First-principles data

Crystal	Space group	System	Functional	Remark	Result
K3NaS2O8	P-3m1	at 5 GPa	PBEsol	doubtful	hole mass (harmonic mean over directions) 3.789 m_e
ordered Hf0.5Ti0.5O2	Pmmm	-1.5% uniaxial strain parallel to [010]	r²SCAN	-	hole mass (harmonic mean over directions) 2.033 m_e; energy relative to the unstrained cell 3.671 meV/atom; uniaxial stress, positive in tension -6.625 GPa
ZnPb3O4	P4mm	-	PBE+D3(BJ)	-	hole mass (harmonic mean over directions) 1.937 m_e
SnO2	Pccn	-	r²SCAN	-	hole mass (harmonic mean over directions) 1.344 m_e
Mg5SSe3Te	Imm2	-	r²SCAN	doubtful	hole mass (harmonic mean over directions) 0.711 m_e
ordered Si2.5Ge0.5N4	Cc	applied [001]–[010] shear of +2.25%	PBE+D3(BJ)	doubtful	hole mass (harmonic mean over directions) 1.417 m_e
ordered Sn0.5Si0.5O2	F-43m	-	PBEsol	doubtful	hole mass (harmonic mean over directions) 2.468 m_e
MnS (manganese monosulfide)	Cmc2_1	applied [100]–[010] shear of +1.5%	PBEsol	doubtful	hole mass (harmonic mean over directions) 1.230 m_e
KLiHI	P4mm	(100) in-plane biaxial strain of +3%, no out-of-plane cell relaxation	PBE+D3(BJ)	doubtful	hole mass (harmonic mean over directions) 0.644 m_e
In2GeSiO7	Cm	-	r2SCAN+D3(BJ)-ATM	doubtful	hole mass (harmonic mean over directions) 2.318 m_e
TiSiO4	Cmmm	-	PBEsol	-	hole mass (harmonic mean over directions) 1.772 m_e; shear modulus (Hill average) 149.7 GPa; Young's modulus (Hill average) 375.9 GPa; Poisson's ratio (Hill average) 0.256; longitudinal speed of sound in a polycrystal 10.36 km/s
HfSSe	-	sheet	LDA	-	hole mass (harmonic mean over directions) 0.196 m_e
InGaAl2N4	Cm	(001)-plane biaxial strain: -2%	PBEsol	-	hole mass (harmonic mean over directions) 0.552 m_e; energy relative to the unstrained cell 9.976 meV/atom; mean in-plane stress, positive in tension -6.752 GPa
Sc2BiO4Br	P4/mmm	-	rev-vdW-DF2	-	hole mass (harmonic mean over directions) 1.286 m_e
MoSSe	P-6m2	+3% uniaxial strain parallel to [11-20]	rev-vdW-DF2	-	hole mass (harmonic mean over directions) 0.780 m_e; energy relative to the unstrained cell 8.874 meV/atom; uniaxial stress, positive in tension 4.920 GPa
Ge2N2O	Cmc2_1	-1.5% uniaxial strain parallel to [001]	LDA+SOC	-	hole mass (harmonic mean over directions) 2.025 m_e
AlB4N5	R3m	(10-10) in-plane biaxial strain of +2%, no out-of-plane cell relaxation	GFN1-xTB (tight binding)	-	hole mass (harmonic mean over directions) 2.693 m_e; energy relative to the unstrained cell 12.21 meV/atom; mean in-plane stress, positive in tension 13.44 GPa
HfTi2ZrO8	Pmm2	+1.8% shear strain between [010] and [001]	PBEsol	-	hole mass (harmonic mean over directions) 1.838 m_e; energy relative to the unstrained cell 0.345 meV/atom; shear stress 0.505 GPa
KNaCl2	P-3m1	-	rev-vdW-DF2	-	hole mass (harmonic mean over directions) 1.399 m_e
Ag3CuS2	Ibam	-	WC	-	hole mass (harmonic mean over directions) 1.007 m_e
InGa5N6	R3	(11-20)-plane biaxial strain: +1.6%	GLLB-SC	-	hole mass (harmonic mean over directions) 0.392 m_e
HfO2 (hafnium dioxide)	Pca2_1	under an applied pressure of 2.5 GPa	PBEsol	-	hole mass (harmonic mean over directions) 1.940 m_e
Pb2TiSnO6	P4/mmm	-	AM05	-	hole mass (harmonic mean over directions) 0.474 m_e
Ca2ZrTiO6	P4/mmm	-	PBEsol	doubtful	hole mass (harmonic mean over directions) 1.273 m_e